Calculated properties

Formula, Symmetry, System, Theory, Remark, Defect formation energy [eV]
Sc4S3, "Cmmm, #65", "neutral vacant scandium site (Va_Sc) (4-fold site), 28-atom supercell, Sc-rich conditions", PET-OMAD-S (machine-learned potential), -, 2.08
YSc2Pd4In, "R-3m, #166", "neutral yttrium on the indium site (Y_In), 32-atom supercell, elemental reference states", rev-vdW-DF2, doubtful: it includes the strain energy of another functional's geometry, -0.08
PtCu6, "I4/mmm, #139", "neutral carbon interstitial (C_i), 35-atom supercell, Pt-rich conditions", HSE, doubtful: it includes the strain energy of another functional's geometry, 2.06
Nb3V2CN4, "P3m1, #156", "neutral vacant nitrogen site (Va_N) (site 2 of 4), 40-atom supercell, elemental reference states", HSE, doubtful: it includes the strain energy of another functional's geometry, 3.72
Pt7PdGe2Si6, "Pm, #6", "neutral native platinum interstitial (Pt_i), 32-atom supercell, elemental reference states", GGA-PBEsol, -, 1.44
La8As3PSe4, R-3m, "neutral H interstitial, 32-atom cell, from the pure elements", DFT-LDA, doubtful: it includes the strain energy of another functional's geometry, -0.24
Pd5Ag4, "I4/mmm, #139", "neutral silver on the palladium site (Ag_Pd) (next to 6 Ag and 6 Pd), 27-atom supercell, Ag-rich conditions", HSE, doubtful: it includes the strain energy of another functional's geometry, -0.21
Sr5Cu2O8, "I4/mmm, #139", "neutral vacant strontium site (Va_Sr) (site 2 of 2), 45-atom supercell, elemental reference states", r²SCAN+D4, -, 8.04
TiNbSi4, "C2/m, #12", "neutral vacant silicon site (Va_Si) (next to 1 Nb, 4 Si and 3 Ti), 36-atom supercell, elemental reference states", GGA-PBEsol, -, 0.68
GaSeS, "P1, #1", "neutral vacant gallium site (Va_Ga) (next to 2 S and 2 Se), 36-atom supercell, elemental reference states", GGA-PBEsol, -, 2.29
Y8PtSe3S4, R-3m, "neutral S-on-Se antisite, 32-atom cell, from the pure elements", DFT-LDA, doubtful: it includes the strain energy of another functional's geometry, -0.57
Fe12B5Si, Immm, "neutral Fe vacancy (3-fold site), 36-atom cell, from the pure elements", HSE, doubtful: it includes the strain energy of another functional's geometry, 1.67
La5Ir2Sb, "Fmmm, #69", "neutral vacant antimony site (Va_Sb), 32-atom supercell, elemental reference states", GGA-PBEsol, -, 3.36
CaMg5Se6, "C2/m, #12", "neutral vacant magnesium site (Va_Mg) (site 1 of 3), 36-atom supercell, elemental reference states", SG4, doubtful: it includes the strain energy of another functional's geometry, 4.47
YSc2RhAl3Si2, "Amm2, #38", "neutral aluminum on the yttrium site (Al_Y), 36-atom supercell, elemental reference states", GGA-PBEsol, -, 2.24
ZnPSeS2, -, "neutral Se-on-S antisite in a sheet, 30-atom cell, from the pure elements", GGA-PBEsol, -, 0.31
Sc7As2Te2, "Imm2, #44", "neutral vacant arsenic site (Va_As), 33-atom supercell, elemental reference states", PET-OMAD-S (machine-learned potential), -, 3.84
SrPd2Ga, "P6_3/mmc, #194", "neutral vacant strontium site (Va_Sr), 32-atom supercell, elemental reference states", PET-OMat-S (machine-learned potential), -, 2.88
In7AlPAs7, "Pmm2, #25", "neutral vacant indium site (Va_In) (site 4 of 7), 32-atom supercell, elemental reference states", HSE, doubtful: it includes the strain energy of another functional's geometry, 4.52
Au13Cu3, "Amm2, #38", "neutral vacant gold site (Va_Au) (site 2 of 7), 32-atom supercell, Au-rich conditions", HSE, doubtful: it includes the strain energy of another functional's geometry, 0.58
La2Pd2Au3, "C2/m, #12", "neutral palladium on the gold site (Pd_Au) (12-fold site), 28-atom supercell, elemental reference states", vdW-DF2, doubtful: it includes the strain energy of another functional's geometry, -0.15
RbC, "Pnma, #62", "neutral hydrogen interstitial (H_i), 32-atom supercell, Rb-rich conditions", r²SCAN, -, 1.11
Co2Pd, P-62m, "neutral Co vacancy (next to 6 Co and 6 Pd), 36-atom cell, Pd-rich", r²SCAN, -, 1.70
PbSnS2, "P-1, #2", "neutral sulfur on the tin site (S_Sn), 32-atom supercell, elemental reference states", HSE, doubtful: it includes the strain energy of another functional's geometry, 1.16
Ge2Si5C5, P3m1, "neutral Ge vacancy (3-fold site), 48-atom cell, from the pure elements", optPBE-vdW, doubtful: it includes the strain energy of another functional's geometry, 4.97
Ca3GaN, "Pm-3m, #221", "neutral vacant gallium site (Va_Ga), 35-atom supercell, elemental reference states", HSE, doubtful: it includes the strain energy of another functional's geometry, 0.58
Co5NiSe8, I-4m2, "neutral O interstitial, 28-atom cell, from the pure elements", r²SCAN, -, 0.06
Zr2NiS4, "Cm, #8", "neutral zirconium on the nickel site (Zr_Ni), 35-atom supercell, elemental reference states", HSE, -, 0.25
Tl3FeCl5, "Fmmm, #69", "neutral vacant thallium site (Va_Tl) (14-fold site), 36-atom supercell, elemental reference states", r²SCAN, doubtful: this method may have relaxed the cell to another structure than the given one, 1.03
Ge6SSe4Te, P1, "neutral Cu interstitial, 24-atom cell, from the pure elements", GGA-PBEsol, -, 1.31
In3Ga4P4As3, "R3m, #160", "neutral vacant gallium site (Va_Ga) (next to 1 As and 3 P), 42-atom supercell, elemental reference states", r²SCAN+D3(BJ), doubtful: it includes the strain energy of another functional's geometry, 4.43
Ru3Co3Ge2Si4, "Amm2, #38", "neutral vacant cobalt site (Va_Co) (site 2 of 3), 36-atom supercell, elemental reference states", GGA-PBEsol, -, 0.65